{"formula": "CH3I adsorbed on the Co/Si-terminated CoSi(100) surface", "xc": "rev-vdW-DF2", "nearest-neighbour I_ads–Co_surf distance [Å]": 2.55, "C–H bond length in the adsorbate [Å]": 1.09, "C–I bond length in the adsorbate [Å]": 2.17}